DFT results

rev-vdW-DF2 run on the reaction chd* → cyclo[CH2CHCHCHCHCH]* + H* on Si-terminated hexagonal MoSi2(10-11), chd: 1,3-cyclohexadiene (remark: not checked against measurements) finished: energy of reaction with all species adsorbed separately = 0.24 eV
RPBE//rev-vdW-DF2 run on splitting of chemisorbed CH3N into adsorbed CH2N and a hydrogen adatom on Si-terminated WSi2(112) with the tetragonal structure (remark: not checked against measurements) finished: energy of reaction with all species adsorbed separately = 0.00 eV
rev-vdW-DF2 run on Mo(CH3)Cl2* → Mo(CH3)Cl* + Cl* on Mo(110) (remark: this method puts whole depositions too far uphill) finished: energy of reaction with all species adsorbed separately = -0.82 eV
rev-vdW-DF2 run on reaction Si2H6* → 2 SiH3* on Si/Ti-terminated C54-TiSi2(131) (axes a < b < c) (remark: not checked against measurements) finished: energy of reaction with all species adsorbed separately = -1.27 eV
rev-vdW-DF2 run on reaction Rh(C2H4)2(Cp)* + H* → Rh(C2H4)2* + CpH* on Si-terminated MnP-type RhSi(011) (axes b < a < c) (remark: this method puts whole depositions too far uphill) finished: energy of reaction with all species adsorbed separately = -2.18 eV
ωB97M-V//r2SCAN+rVV10 run on amorphous Si3N4 with 4.3 NH2 and 4.3 NH per nm², reaction [CH3O3S]* + Ru(tmm)(CO)3 → [CH3O3S]Ru(tmm)(CO)2* + CO (Ru(tmm)(CO)3 = tricarbonyl(trimethylenemethane)ruthenium) at a full inhibitor layer of methanesulfonic acid (bound by MeSO3H + NH2* → CH3SO3* + NH3; 3.4 per nm²), less one molecule per cell,, 1.16 nm² cell (remark: not checked against measurements; its edge-sharing tetrahedra may be unusually reactive; one patch of a glass that a learned potential made; the slab has a lower form) finished: E(adsorbed products) − E(separated reactants) = 0.48 eV, ΔE_r for non-interacting reactants going to non-interacting products = 0.67 eV
rev-vdW-DF2//r2SCAN+rVV10 run on amorphous InGaZnO4 surface bearing 6.9 OH groups per nm², reaction O-H* + O-BCl2* → (O)2BCl* + HCl (later ligand exchange; following O-H* + BCl3 → O-BCl2* + HCl; the grafted B is bonded to one O and one OH of the surface), 1.16 nm² surface cell (remark: not checked against measurements; one patch of a glass that a learned potential made; the initial surface has a lower form) finished: E_rxn to fully separated products = 0.43 eV, ΔE_rxn (adsorbed products, before desorption) = -0.03 eV
rev-vdW-DF2 run on CH2C* → CHC* + H* on Cu(111) (remark: not checked against measurements) finished: energy of reaction with all species adsorbed separately = 0.34 eV
RPBE//rev-vdW-DF2 run on the reaction CH3NC(CH2)O* → CH3NC(CH)O* + H* on Ru(10-11) (remark: not checked against measurements) finished: energy of reaction with all species adsorbed separately = -0.26 eV
r2SCAN+rVV10//rev-vdW-DF2 run on elementary step CH3CCH* → CH2CCH* + H* at the Al/Ir-terminated (110) surface of IrAl (remark: not checked against measurements) finished: energy of reaction with all species adsorbed separately = -0.04 eV
r2SCAN+rVV10 run on (2×1)-reconstructed Si(100) carrying one Cl on every dimer atom, etch step (*Si)2(*SiCl)SiCl → the surface without it + SiCl2(g) (SiCl2 leaving, with its neighbour's Cl), 1.18 nm² surface cell (remark: not checked against measurements) finished: energy change of the step to separated products, at the best site found = 5.61 eV
r2SCAN+rVV10//rev-vdW-DF2 run on SiHCl* → SiH* + Cl* on Rh(111) (remark: not checked against measurements; the slab's lower magnetic state isn't used) finished: energy of reaction with all species adsorbed separately = -0.61 eV
optB88-vdW//rev-vdW-DF2 run on Ta(NH)* + HI* formation from Ta(HI)(NH)* on the (10-11) plane of ε-TaN with a terminating N layer (remark: this method puts whole depositions too far uphill) finished: energy of reaction with all species adsorbed separately = -0.24 eV
r2SCAN+rVV10//rev-vdW-DF2 run on the reaction AlH2Cl* → AlHCl* + H* on Al-terminated θ-CuAl2(001) (remark: this method puts whole depositions too far uphill) finished: energy of reaction with all species adsorbed separately = 0.35 eV
rev-vdW-DF2//r2SCAN+rVV10 run on pristine W(110), reaction [C2H5O]* + Hf(NMe2)4 → NMe2* + [C2H5O]Hf(NMe2)3 (Hf(NMe2)4 = tetrakis(dimethylamido)hafnium) at a full inhibitor layer of ethanol (bound by EtOH → C2H5O* + ½ H2; 6.7 per nm²), 1.48 nm² supercell (remark: not checked against measurements) finished: E(adsorbed products) − E(separated reactants) = 0.34 eV
rev-vdW-DF2 run on SiH2Cl(ads) → SiH2(ads) + Cl(ads) on Si-terminated CoSi2(111) (remark: not checked against measurements) finished: energy of reaction with all species adsorbed separately = 0.02 eV
optB88-vdW//rev-vdW-DF2 run on reaction SiBr2Cl* → SiBrCl* + Br* on Si-terminated ZrSi2(021) (axes c < a < b) (remark: not checked against measurements) finished: energy of reaction with all species adsorbed separately = -0.72 eV
optB88-vdW//rev-vdW-DF2 run on N2H4* → NH2NH* + H* on Ni(111) (remark: not checked against measurements) finished: energy of reaction with all species adsorbed separately = -0.47 eV
r2SCAN+rVV10//rev-vdW-DF2 run on Mo(NH2)F5(ad) → Mo(HF)(NH)F4(ad) step on the Mo/N termination of β-Mo2N(001) (remark: this method puts whole depositions too far uphill; may include the slab's own magnetism; a bond is so stretched that an adsorbate may be little more than its pieces) finished: energy of reaction with all species adsorbed separately = 1.53 eV
RPBE//rev-vdW-DF2 run on cyclo[C(CH2)CHCHCHCH]* → cyclo[C(CH2)CCHCHCH]* + H* on Pt(111) (remark: not checked against measurements) finished: energy of reaction with all species adsorbed separately = 0.94 eV
RPBE//rev-vdW-DF2 run on Si3H8* → SiH3SiH2* + SiH3* on Si-terminated NbSi2(10-12) (remark: not checked against measurements) finished: energy of reaction with all species adsorbed separately = -0.93 eV
rev-vdW-DF2 run on scission of surface-bound Al(CH2CHCH2)I into surface-bound AlI and CH2CHCH2 on the Al/Ni termination of NiAl(110) (remark: this method puts whole depositions too far uphill) finished: energy of reaction with all species adsorbed separately = 0.28 eV
optB88-vdW//r2SCAN+rVV10 run on a-HfO2 with an OH site density of 6.7 sites/nm², reaction OH* + PhPO3H2 → C6H6O3P* + H2O (with further changes of bonds; PhPO3H2 = phenylphosphonic acid), 1.19 nm² supercell (remark: not checked against measurements; one patch of a glass that a learned potential made; the gaseous product is hardly bound there) finished: E(adsorbed products) − E(separated reactants) = -1.96 eV
r2SCAN+rVV10//rev-vdW-DF2 run on Ir(CH2CHCHCH2)* → Ir(CH2CHCCH2)* + H* on Ir(211) (remark: this method puts whole depositions too far uphill) finished: energy of reaction with all species adsorbed separately = 0.03 eV
HSE06-D3(BJ)//r2SCAN+rVV10 run on amorphous Ta2O5 with 4.7 OH per nm², reaction [C4H9O3P]H* + MoCl5 → [C4H9O3P]MoCl4* + HCl at a full inhibitor layer of butylphosphonic acid (bound by BuPO3H2 + OH* → PC4H10O3* + H2O; 4.7 per nm²), 1.27 nm² cell (remark: not checked against measurements; one patch of a glass that a learned potential made; the slab has a lower form) finished: ΔE_r for non-interacting reactants going to non-interacting products = 1.36 eV
optB88-vdW//rev-vdW-DF2 run on H abstraction from adsorbed AlH2(N(CH3)3), giving AlH(N(CH3)3)* + H*, on Al-terminated RuAl(100) (remark: this method puts whole depositions too far uphill) finished: energy of reaction with all species adsorbed separately = 0.62 eV
optB88-vdW//r2SCAN+rVV10 run on Cu2O(100) surface bearing 5.6 bridging OH groups per nm², representing the native oxide of copper, reaction O-H* + Ru(cymene)(chd) → O-Ru(chd)(cymene·H)* (Ru(cymene)(chd) = (1,3-cyclohexadiene)(p-cymene)ruthenium), 1.43 nm² supercell (remark: not checked against measurements) finished: E(adsorbed products) − E(separated reactants) = -0.06 eV
rev-vdW-DF2//r2SCAN+rVV10 run on adsorbate-free Ge(100) with p(2×2) dimer buckling, reaction PCl3 → PCl2* + Cl*, 1.28 nm² supercell (remark: not checked against measurements) finished: E(adsorbed products) − E(separated reactants) = -1.91 eV
rev-vdW-DF2//r2SCAN+rVV10 run on hydrogen-terminated Si(001)-2×1 surface with one germanium atom on the nearest equivalent top-layer site that is not bonded to the reacting site, reaction H* + H* → H2(g) (recombinative desorption) at the two atoms of one dimer (Si-H and Si-H), 2.36 nm² surface cell (remark: not checked against measurements) finished: E_rxn to fully separated products = 1.96 eV, ΔE_rxn (adsorbed products, before desorption) = 1.90 eV, energy of desorption of the gaseous product = 0.06 eV
optB88-vdW//r2SCAN+rVV10 run on a-SiO2 with an OH site density of 4.1 sites/nm², reaction Ru(chd)(CO)3 → Ru(chd)(CO)2* + CO (Ru(chd)(CO)3 = tricarbonyl(1,3-cyclohexadiene)ruthenium) at a full inhibitor layer of trimethoxy(propyl)silane (bound by Si(nPr)(OMe)3 + H* → SiC5H13O2* + CH4O; 2.8 per nm²), less one molecule per cell,, 1.45 nm² supercell (remark: not checked against measurements; one patch of a glass that a learned potential made; the slab has a lower form) finished: E(adsorbed products) − E(separated reactants) = 0.54 eV
rev-vdW-DF2//r2SCAN+rVV10 run on a-Al2O3 with an OH site density of 7.2 sites/nm², reaction O-H* + Si(nPr)Cl3 → O-Si(nPr)Cl2* + HCl (Si(nPr)Cl3 = trichloro(propyl)silane), 1.11 nm² supercell (remark: not checked against measurements; one patch of a glass that a learned potential made; other bonds change too; the slab has a lower form) finished: E(adsorbed products) − E(separated reactants) = -1.31 eV, ΔE_r for non-interacting reactants going to non-interacting products = -0.87 eV, energy required to desorb the gaseous product = 0.45 eV
r2SCAN+rVV10//rev-vdW-DF2 run on TaBr4(ads) → TaBr3(ads) + Br(ads) on Si-terminated TaSi2(10-12) (remark: this method puts whole depositions too far uphill; the surface itself rearranges) finished: energy of reaction with all species adsorbed separately = -0.79 eV